Compound & Space group & lab value & Method & Remark & Result \\
\hline
LiBe₄AlN₄ & P2/m & - & DFT-r2SCAN & - & formation energy per atom -1.2 eV/atom \\
Li₂PdH & P3m1 & - & DFT-r2SCAN & - & density 4.35 g/cc; E_hull (compound itself excluded from the hull) 99 meV/atom; E_coh 2.74 eV/atom; DOS at the Fermi level 0.12 per eV per atom \\
Cd defect in 4e17 cm⁻³ doped Ga₂₀In₁₆N₃₆ of thickness 400 nm & - & - & VASP (PBE+U) & - & open-circuit voltage 1.45 V \\
NbICl & F4̄3m & - & DFT-r2SCAN & - & magnetic moment per atom 0.0 Bohr magnetons per atom \\
MgInAlO₄ & P2/m & - & DFT-r2SCAN & - & theoretical direct band gap 3.44 eV \\
zinc oxide & P6₃mc & ZnO (phase not stated): band gap = 3.2 eV (near room temperature) & DFT-HSE06 & - & theoretical bandgap 2.5 eV \\
ordered Mg₂.₅Hg₀.₅Pd₂Pt & P4mm & - & DFT-r2SCAN & - & magnetic moment per atom 0.0 Bohr magnetons per atom \\
Pt/Ir/Ru(0001) (ε = −1.5%, T = 25 °C, p = 10 Pa) & - & - & VASP (RPBE) & counted from water less hydrogen & O adsorbate energy 2.11 eV \\
WSe2: monolayer WSe2 with 2 Nb added, and 1 Se and 2 W removed, structure a18390 & - & - & our DFT code (PBEsol) & - & energy referenced to the starting point -0.08 eV \\
palmierite-type Ba₃Nb₂O₈ & - & - & DFT-HSE06 & - & theoretical bandgap 6.1 eV \\
LuMo₂CN₂ & P6₃/mmc & - & DFT-r2SCAN & - & formation energy per atom -0.8 eV/atom \\
hole polaron in rutile-type SiO₂ strained by +1% and 0% & - & - & VASP (tuned hybrid, single points) & - & polaron stabilisation energy -0.0571 eV; Ea (hopping) 0.233 eV; optical trap energy 1.76 eV \\
Pb₂Al₂O₅ & Ima2 & - & DFT-r2SCAN & - & formation energy per atom -2.2 eV/atom \\
InGeBO₅ & C2/c & - & DFT-HSE06 & - & theoretical bandgap 4.5 eV \\
Sb solute in Cu under −1.5 GPa at T = 370 °C & - & - & PBEsol barriers and modes in the five-frequency model & positive pressure is hydrostatic tension & log10 of the impurity diffusion coefficient in cm² s⁻¹ -16.07 \\
Mg-doped InP (1×10¹³ cm⁻³) under +0.6% strain & - & - & VASP (r2SCAN) & - & Eb 31.6 meV; root-mean-square radius √⟨r²⟩ 3.12 nm; T_freeze-out 38.4 K \\